DFT results

Compound	System	Theory	Result
vapor-phase conversion of IrH(PF$_3$)$_3$ into IrH$_2$(SiH$_3$)(PF$_3$)$_3$ via SiH$_4$ oxidative addition	-	ωB97X-D3(BJ)	Hirshfeld charge q_Ir in reactant 1 -0.23 e; length of the reacting Si–H bond in the second reactant 1.48 Å; Mayer bond index for the Si-H bond that reacts in the second reactant 0.96; Hirshfeld charge at the Si center of the second reactant 0.29 e
vapor-phase oxidative addition (OA) step IrCl3 + CH3CH2I → Ir(C2H5)Cl3I	-	ωB97X-D3(BJ)	Hirshfeld charge q_Ir in reactant 1 0.28 e; length of the reacting C–I bond in the second reactant 2.13 Å; Mayer bond index for the C-I bond that reacts in the second reactant 1.03; reaction-site C charge in the second reactant from Hirshfeld population analysis -0.08 e
vapor-phase oxidative addition (OA) step IrCl3 + SiH2Cl2 → IrH(SiHCl2)Cl3	-	ωB97X-D3(BJ)	Hirshfeld charge q_Ir in reactant 1 0.28 e; length of the reacting Si–H bond in the second reactant 1.47 Å; Mayer bond index for the Si-H bond that reacts in the second reactant 0.94; Hirshfeld charge at the Si center of the second reactant 0.35 e
Ir(hfac)(CO)$_2$ + NH$_3$ → IrH(hfac)(NH$_2$)(CO)$_2$ (gas phase, oxidative addition)	hfac: hexafluoroacetylacetonate	ωB97X-D3(BJ)	Hirshfeld charge q_Ir in reactant 1 0.10 e; length of the reacting N–H bond in the second reactant 1.01 Å; Mayer bond index for the N-H bond that reacts in the second reactant 1.00; Hirshfeld charge at the N center of the second reactant -0.33 e